- InGaZnO4 (amorphous, low density, 4.75 g/cm³), O atom (bonded to 1 In, 1 Ga and 1 Zn; 2.99 Å from the defect) at interstitial H (charge -1; as H on metal; nearest metals In at 1.7 Å, Zn at 3.2 Å, Ga at 3.4 Å, Ga at 3.7 Å and Zn at 3.8 Å): LAK on r2SCAN geometries (remark: such values missed their lab check; a learned potential made the glass; usually not the lowest form at this charge) ¹⁷O quadrupole coupling constant (C_Q) -4.31 MHz
- amorphous In-Ga-Zn-O (In:Ga:Zn = 4:2:3), O atom (bonded to 3 In and 1 Zn at 2.04 to 2.23 Å), pristine, quenched model 6: r2SCAN with semicore states (remark: such values missed their lab check; a learned potential made the glass) ¹⁷O quadrupole coupling constant (C_Q) -1.25 MHz
- amorphous Ga2O3, O atom (bonded to 3 Ga at 1.85 to 1.86 Å), defect-free, quenched sample 4: LAK on r2SCAN geometries (remark: such values missed their lab check; a learned potential made the glass) ¹⁷O quadrupole coupling constant (C_Q) 5.41 MHz
- Ga-Zn-O in the amorphous phase (Ga:Zn at. ratio 2:1), O atom (bonded to 3 Ga; 3.29 Å from the defect) at an O vacancy (charge +2; the missing O was bonded to 3 Ga; nearest metals Ga at 2.0 Å, Ga at 2.2 Å, Ga at 2.4 Å, Zn at 3.1 Å and Ga at 3.1 Å): HSE06 on r2SCAN geometries (remark: such values missed their lab check; a learned potential made the glass) ¹⁷O quadrupole coupling constant (C_Q) 6.41 MHz
- amorphous In-Ga-Zn oxide (In:Ga:Zn = 2:1:1), O atom (bonded to 3 In; 3.27 Å from the defect) at an O vacancy holding one H (charge +1; as H on metal; the missing O was bonded to 1 In, 1 Ga and 1 Zn; nearest metals Ga at 1.8 Å, In at 2.3 Å, Zn at 2.6 Å, Ga at 3.3 Å and Zn at 3.5 Å): LAK on r2SCAN geometries (remark: such values missed their lab check; a learned potential made the glass) ¹⁷O quadrupole coupling constant (C_Q) 4.07 MHz
- amorphous In-Ga-Zn-O (In:Ga:Zn = 4:1:1), O atom (bonded to 3 In; 3.57 Å from the defect) at interstitial H (charge -1; as H on metal; nearest metals In at 1.8 Å, In at 1.9 Å, Zn at 3.1 Å, In at 3.3 Å and Ga at 3.3 Å): LAK on r2SCAN geometries (remark: such values missed their lab check; a learned potential made the glass; usually not the lowest form at this charge) ¹⁷O quadrupole coupling constant (C_Q) 4.52 MHz
- amorphous In-Ga-Zn-O (In:Ga:Zn = 1:3:2), O atom (bonded to 3 Ga; 3.72 Å from the defect) at an O vacancy (charge 0; the missing O was bonded to 1 In and 2 Ga; nearest metals Ga at 1.5 Å, Ga at 1.6 Å, In at 2.7 Å, Zn at 3.3 Å and In at 3.5 Å): LAK on r2SCAN geometries (remark: such values missed their lab check; a learned potential made the glass) ¹⁷O quadrupole coupling constant (C_Q) 4.79 MHz
- In-Ga-O in the amorphous phase (In:Ga at. ratio 2:1), O atom (bonded to 3 In and 1 Ga; 3.30 Å from the defect) at interstitial H (charge -1; as a hydroxyl; nearest metals Ga at 2.4 Å, In at 2.6 Å, In at 2.6 Å, Ga at 2.8 Å and In at 2.9 Å): LAK on r2SCAN geometries (remark: such values missed their lab check; a learned potential made the glass; metals trap two of the electrons, and in HSE06 such forms are almost never as stable as charge +1) ¹⁷O quadrupole coupling constant (C_Q) -2.72 MHz